Simulation summary

| Formula | Space group | Case | Method | Remark | Binding energy to the dislocation in charge state 0 (positive = attractive) [eV] |
|---|---|---|---|---|---|
| SiC | P63mc | Si on C's site at the Si core of the basal 30° Shockley partial, 4H polytype, Burgers vector 1/3⟨1-100⟩, line along ⟨11-20⟩, glide plane (0001), core structure: glide set, with its core atoms paired along the line, one defect per 12.3 Å of line | HSE06 on r2SCAN geometries | the same calculation in r2SCAN missed its lab check in Si | 1.41 |